With r2SCAN, we obtain for P substituting for O (site 3 of 4) in Ba2VO4 (space group P21/c) (1 in 16) a substitution energy of 3.91 eV.
Calculations on Cd at the Al position (Cd_Al) (next to 4 As) in Al3GaPAs3 (space group Amm2) (1 in 18) with PET-OMAD-S+D3(BJ) (machine-learned potential) yield a substitution energy of 1.48 eV.
Calculations on Ta at the Nb position (Ta_Nb) in Nb6Mg3O11 (space group P-3m1) (1 in 12) with r2SCAN+D3(BJ) yield a substitution energy of -0.03 eV.
With SevenNet-0+D3(BJ) (machine-learned potential), we obtain for Sb at the S position (Sb_S) (site 2 of 2) in 4H-zinc monosulfide (1 in 16) a substitution energy of 2.95 eV.
Calculations on Al at the Sn position (Al_Sn) in SnTiTe4 (space group I-4) (1 in 5) with MACE-MPA-0 (machine-learned potential) yield a substitution energy of -0.29 eV.
With r2SCAN, we obtain for Pd at the Ni position (Pd_Ni) (site 3 of 3) in Ni9Y2La (space group C2/m) (1 in 27) a substitution energy of -0.55 eV.
With SOGGA, we obtain for Sn substituting for As (site 4 of 6) in InAl4BAs6 (space group P3m1) (1 in 24) (remark: doubtful: it includes the strain energy of another functional's geometry) a substitution energy of 1.82 eV.
With WC, we obtain for Hf at the Ti position (Hf_Ti) (8-fold site) in hexagonal pentatitanium trisilicide (1 in 30) (remark: doubtful: it includes the strain energy of another functional's geometry) a substitution energy of 0.62 eV.
Calculations on Lu at the Gd position (Lu_Gd) in zircon-type gadolinium orthovanadate (1 in 6) with N12 (remark: doubtful: it includes the strain energy of another functional's geometry) yield a substitution energy of 0.13 eV.
Calculations on Mn at the Cd position (Mn_Cd) (site 2 of 4) in Cd4Mg2S5Se (space group Cm) (1 in 12) with HSE06 (remark: doubtful: it includes the strain energy of another functional's geometry) yield a substitution energy of -0.78 eV.
Calculations on Zn at the Mg position (Zn_Mg) (4-fold site) in Mg2Ge3O8 (space group P63mc) (1 in 4) with r2SCAN yield a substitution energy of 2.57 eV.
With r2SCAN+SOC, we obtain for N at the P position (N_P) (site 1 of 2) in Sc4P3Te (space group P63/mmc) (1 in 18) (remark: doubtful: it includes the strain energy of another functional's geometry) a substitution energy of 0.85 eV.
With PBEsol, we obtain for Ge at the Re position (Ge_Re) in ReSTe (space group F-43m) (1 in 16) (remark: doubtful) a substitution energy of 1.71 eV.
Calculations on Te substituting for Se (3-fold site) in Mo4GaSe8 (space group I-4m2) (1 in 16) with r2SCAN+D3(BJ)-ATM (remark: doubtful: it includes the strain energy of another functional's geometry) yield a substitution energy of 0.81 eV.
Calculations on As at the Te position (As_Te) (next to 2 Cd and 2 Hg) in Hg3Cd5Se6Te2 (space group P1) (1 in 4) with LDA (remark: doubtful: it includes the strain energy of another functional's geometry) yield a substitution energy of 1.13 eV.
With HSE06, we obtain for Zr substituting for Co in Co2FeSi (space group Fm-3m) (1 in 16) a substitution energy of 3.26 eV.